Calculated properties

## monoclinic Rb₃NaFe₂Cl₈ in C2/m
r²SCAN+U+rVV10 results
ΔE to next VB (same spin): 0.01 eV

## tetragonal MnFeSe₂ in P4̄m2
HSE results
calculated band gap E_g: 1.9 eV

## triclinic Bi₂MnInO₆ in P1
HSE results
max abs(m) in Mn atomic spheres: 3.34 μB

## orthorhombic KNaS in Pnma
r²SCAN results
c-axis electron effective mass: 0.31 m₀
effective mass of electrons along the crystallographic a axis: 0.32 m₀
electron effective mass m_e* along the b direction: 0.34 m₀

## rhombohedral Ca₇SeBr₁₂ in R3̄
r²SCAN with spin–orbit coupling results
valence-band spin splitting Δ_v: 0.00 meV
spin-splitting parameter α of the valence band: 0.00 eV Å
conduction-band spin splitting Δ_c: 0.00 meV
conduction-band spin-splitting constant α: 0.00 eV Å

## rhombohedral Tl₄Y₃InS₈ in R3̄m
r²SCAN+rVV10 results
shortest In–S distance: 2.68 angstrom
shortest Y–S distance: 2.73 angstrom
shortest Tl–S distance: 3.19 angstrom

## orthorhombic Co₂FeF₈ in Fmm2
r²SCAN+U shifted to the HSE06 gap results
calculated offset of the absorption onset above the band gap: 0.04 eV
direct-transition absorption onset at α = 10 × 10⁴ cm⁻¹: 4.26 eV
direct optical absorption coefficient α at λ = 589 nm: 1.2 per μm
ideal PCE at 0.5 μm absorber thickness (direct transitions only): 7.9 %

## α-cristobalite gallium phosphate
r²SCAN results
stiffness matrix element C11: 38.8 GPa
stiffness matrix element C12: 15.0 GPa
stiffness matrix element C13: 5.8 GPa
stiffness matrix element C22: 40.4 GPa
stiffness matrix element C23: 6.2 GPa
stiffness matrix element C33: 39.2 GPa

## rhombohedral Tl₂SrCr₂O₈ in R3̄m
r²SCAN results
effective mass of electrons: 5.20 m₀

## V5GaAl2 in I4/mmm
r²SCAN results
optical dielectric constant (real part, 633 nm): 2.0
imaginary part of the relative permittivity at 633 nm: 23

## rhombohedral Rb₂PbBe₂F₈ in R3̄m
r²SCAN results
electric field gradient V_zz at Be: -0.109 ×10²¹ V/m²
EFG asymmetry parameter η at the Be site: 0.00
Be quadrupolar coupling magnitude: 0.139 MHz
position of the highest-frequency peak in the beryllium NQR spectrum: 0.070 MHz

## monoclinic TaNiS₃ in P2₁/m
r²SCAN+rVV10 results
mean Bader effective charge Q_B of Ni: 0.44 e
mean Bader effective charge Q_B of Ta: 2.02 e
mean Bader effective charge Q_B of S: -0.82 e

## rhombohedral Ba₈RhAs₃Br₄ in R3̄m
r²SCAN+rVV10 results
mean Bader atomic volume of barium: 30.1 Å3
mean Bader atomic volume of rhodium: 40.6 Å3
mean Bader atomic volume of arsenic: 45.7 Å3
mean Bader atomic volume of bromine: 43.8 Å3

## trigonal Sr₄Rh₂HfO₉ in P321
r²SCAN results
electron DOS mass m_de: 15 m₀
conduction band effective density of states N_c at 300 K: 1.4e+21 cm⁻³
CB1–CB2 separation: 0.00 eV
effective mass (holes): 9.9 m₀
m_dh*: 10 m₀
valence band effective density of states N_v at 300 K: 8.5e+20 cm⁻³

## CrTe2 in P63mc
r²SCAN+rVV10 results
modulus of rigidity (G): 13.6 GPa
E: 36.3 GPa
Poisson's ratio ν: 0.34
calculated density: 6.45 g/cc
K: 36.4 GPa
universal anisotropy index A^U: 1.1

## tetragonal Mg₃₀ZnAlO₃₂ in P4/mmm
r²SCAN results
formation energy per atom: -2.9 eV/atom